InGaZnO4 in a low-density amorphous state at 5.53 g/cm³, O atom (bonded to 1 In and 2 Zn at 1.89 to 2.13 Å), defect-free, melt-quenched sample 8; DFT-r2SCAN (remark: such values missed their lab check; a learned potential made the glass; the sign means little, as η is near 1); ¹⁷O C_Q 4.77 MHz; asymmetry ηQ of the quadrupole coupling tensor 0.92